DFT results

Crystal & Symmetry & System & Method & Remark & Result \\
\hline
Ba1 Cr2 O4 & Fd-3m & - & r²SCAN & - & calculated minimum direct band gap 2.46 eV \\
Fe2 O6 Sc1 V1 & R3 & - & r2SCAN+U & - & modulus of rigidity 83 GPa; Young's modulus E 220 GPa \\
O4 Os1 Sc1 & P-42$_1$m & transition: Néel & HSE06 fit to orders & - & T_N^MF (HSE06, energy mapping) 700 K; Weiss temperature θ from exchange constants fitted to HSE06 spin-configuration energies -985 K; spin-wave bandwidth (HSE06, total-energy mapping) 125 meV; spin-wave speed c from a spin model fitted to HSE06 energies of magnetic orderings 37.2 km/s \\
In2 Pd1 Pt1 Rh2 Sb2 & P2/m & - & r2SCAN+rVV10 & - & volume per atom 19.4 Å^3/atom \\
Co1 Fe3 Nd2 Si4 & C222 & double counting: fixed, bands: r2scan, kelvin: 600 & r2SCAN+DMFT at 600 K with a fixed double counting & 4f levels left out & relative DMFT spectral weight of the magnetic ions at the poorer gap edge (taken as 0 for no gap or a gap set by a wide band) 0.00 % \\
B1 Co1 Mn1 O5 & P2$_1$/c & - & r2SCAN+U & - & max. atomic moment 2.57 Bohr magnetons; saturation magnetisation μ_0M_s 0.52 T; energy of the lowest non-ferromagnetic order relative to the ferromagnetic state 25 meV per magnetic atom \\
Co2Ni3In & P3m1 & - & r²SCAN & the magnetic order is undecided & net magnetization 0.00 μB/atom \\
Pd3 Si1 & P4$_2$/n & - & r²SCAN & - & volume per atom 14.3 Å^3/atom \\
Mg3TiSe5 & P-4m2 & - & r2SCAN+rVV10 & - & mass per unit volume 3.88 g/cm³; decomposition energy (negative if stable) 189 meV/atom; cohesive energy 3.88 eV/atom \\
Ba8 Mn3 O24 Ta4 & P-3m1 & - & r2SCAN+U & - & modulus of rigidity 71 GPa; Young's modulus E 180 GPa \\
La3 Mo1 O6 & P-1 & - & r²SCAN & - & mass per unit volume 5.90 g/cm³; cohesive energy 6.56 eV/atom \\
In2 Ni1 O5 & Cmcm & - & r2SCAN+U & - & formation energy per atom -1.43 eV/atom \\
Mn3Ir & I4/mmm & (111) surface & r²SCAN & - & surface formation energy 2.01 J m-2 \\
H30 Li6 Mn5 Nb4(0 5 1) surface & Imm2 & - & r²SCAN & - & surface formation energy 0.78 J m-2 \\
Li1 Ni1 Pd2(1 1 0) surface & P4/mmm & - & PBEsol & - & surface formation energy 1.78 J m-2 \\
Pd1 Te2 Tl6 & Fm-3m & - & r2SCAN+rVV10 & - & mass per unit volume 9.83 g/cm³; decomposition energy (negative if stable) 73 meV/atom; cohesive energy 2.83 eV/atom; electronic density of states at the Fermi level N(E$_F$) 0.24 per eV per atom \\